Within r2SCAN, Ni$_{3}$Pd$_{5}$ intermetallic [P4/mmm] is found to have a max. atomic moment of 1.07 Bohr magnetons, a saturation magnetic polarisation J$_{s}$ of 0.48 T, an unsigned degree of spin polarisation at E$_{F}$ of 76 % and an E(lowest non-FM order) − E(FM) of 16 meV per magnetic atom.
LiCaPO$_{4}$ [Cmcm] was studied in r2SCAN, where its net spin moment equals 0.00 μB per atom.